{"formula": "monoclinic hafnium oxide", "sg": "P21/c", "case": "pair made of barium replacing hafnium and an interstitial copper atom, charge 0, spin 1/2, about C1 symmetry, nucleus: Cu with 4 O at 1.90 to 1.93 Å and 2 Hf at 2.55 to 2.56 Å, part of the defect and with the most spin", "xc": "HSE06", "remark": "transition-metal guests' couplings missed their lab check; the orbital term is left out, and may be large", "axial ⁶³Cu hyperfine coupling b (A∥ = a + 2b) [MHz]": -254}